Calculated properties

Al3HfPt3Zr2 (space group Amm2) was studied in rMGGAC (remark: doubtful: the cells may differ in a second way, such as a distortion that only some of them made, so their differences needn't come from the stated change), where its spectral reflectance at 589 nm equals 53.16 %, its real part of the complex refractive index at 589 nm equals 3.395, its optical constant k at λ = 589 nm equals 3.111, its real part of the complex refractive index at 193 nm equals 1.812 and its optical constant k at λ = 193 nm equals 2.078.

Within PET-MAD-S 1.6+D3(BJ) (machine-learned potential), a two-dimensional structure of Mo3S3SeTe2 (space group Cm) (N = 2 layers) is found to have an energy of cleavage of 0.47 J/m2.

CoCu2Pt (space group I-4m2) was studied in PBEsol, where its magnetic moment per atom equals 0.52 μB/atom.

Within PBEsol, the (100) surface of Zr6B2CS3 (space group C2/m) (22.5 Å film) is found to have a density of electronic states g(E) within roughly 0.2 eV on either side of the Fermi level of 0.329 states/eV per atom.